DFT results

1. Ni atom at the [1-210]-axis symmetric tilt grain boundary on the (10-11) plane of hcp Ru, substitutional at a Ru site 1.9 Å from the GB plane, one solute per 0.66 nm²: DFT-r2SCAN (remark: this method missed its lab check) segregation energy from substitutional solution in bulk ruthenium (negative when the solute is bound) -0.12 eV